Simulation summary

H-transfer step from adsorbed SiH₂ to the Mo(111) surface, SiH₂* → SiH* + H*
functional: harmonic transition-state theory on RPBE//rev-vdW-DF2
log10 k_fwd (s⁻¹) at 200 °C: 12.1
log10 k_fwd (s⁻¹) at 300 °C: 12.3
log10 k_fwd (s⁻¹) at 400 °C: 12.5
log10 of the reverse rate constant in s⁻¹ at 300 °C, per site at unit coverages: 8.9

interstitial H near the a-HfO₂/a-In₂O₃ interface, within amorphous In₂O₃, 1.7 Å off interface 2, attached to 1 O in charge state q = +1, to 2 In in charge state q = -1
functional: r2SCAN meta-GGA
remark: one site in one model; one charge is only metastable; the same calculation in HSE06 missed its lab check
Fermi level above the amorphous In₂O₃ VBM at which charge states +1 and -1 have equal formation energy: 2.97 eV

BuPO3H2 adsorbed on hydroxylated monoclinic HfO2(-111), with 2.3 terminal OH and 2.3 bridging OH per nm², coverage 0.76 per nm², intact
functional: HSE06-D3//r²SCAN+rVV10
remark: not checked against measurements; at best metastable, as a reacted form is lower in r2SCAN+rVV10
E_slab+ads − E_slab − E_ads,free: -2.78 eV

gas-phase dissociation SiH3(OPh) → SiH2(OPh) + H
functional: CCSD(T)//ωB97X-D3(BJ)
remark: not checked against measurements
BDE at 0 K: 3.95 eV